Calculated properties

crystal, symmetry, system, theory, Δz above the unrelaxed top layer of the terrace [Å], minimum Si-Ru distance [Å]
ruthenium (Ru), P6₃/mmc, "silicon impurity atom on the (0001) facet, terrace adsorption of atomic Si at the hcp hollow, line density 1/(8.1 Å) parallel to the close-packed B ledge (triangular riser), unreconstructed (01-19) vicinal face, terraces of mean width 10.5 Å bounded alternately by A and B ledges", PBEsol, 1.65, 2.35